DFT results

baddeleyite-type HfO₂, oxygen vacancy paired with calcium substituting for hafnium, oxygen site having 3 hafnium neighbours, mean distance 2.08 Å, excess of spin-up over spin-down worth 0 μB at charge +2 and 1 μB at charge +1, charge +2 relaxed to a metastable form
functional: HISS
remark: may be a broken-symmetry spin state; one charge is never the lowest (negative U)
mass-weighted structural difference ΔQ = (Σ mi ΔR_i²)^½ between charge states +2 and +1: 3.62 amu^½ Å
largest single-atom relaxation between charge states +2 and +1: 0.16 Å